Calculated properties

Sc2Ta4Zn3C3 in C2/c
functional: r²SCAN
dNN(Ta–C): 2.12 angstrom
dNN(Sc–C): 2.32 angstrom
distance between nearest zinc atoms: 2.75 angstrom

Sc5Ni4Zn in P4/mmm
functional: r²SCAN
reflectivity for light of wavelength 450 nm: 37 %
reflectivity for light of wavelength 550 nm: 33 %
reflectivity for light of wavelength 633 nm: 36 %
reflectivity for light of wavelength 650 nm: 38 %